Simulation summary

r2SCAN+rVV10 run on Lu5Bi3S12 [Pm] finished: K_0 = 63 GPa
r²SCAN run on ThScAl [P4mm] finished: atomic volume = 23.7 Å³ per atom
r²SCAN run on PaV44 [I4/mmm] finished: mass per unit volume = 6.78 g/cm³, energy above the convex hull of competing phases = -2 meV/atom, cohesive energy (E_coh) = 4.68 eV/atom, N(E_F) = 1.50 per eV per atom
r²SCAN run on Hf4SiC2 [Cmcm] finished: calculated bandgap = 0.00 eV
HSE run on SrIrO4 [Pnma] finished: calculated direct band gap = 1.39 eV
r²SCAN run on Ga4Sb2O9 [Pbam] finished: G = 59 GPa, elastic modulus (E) = 150 GPa
HSE run on W3Te2Se4 [Cmcm] finished: calculated bandgap = 1.21 eV
r²SCAN run on WRe4C3 [P-6m2] finished: atomic volume = 11.2 Å³ per atom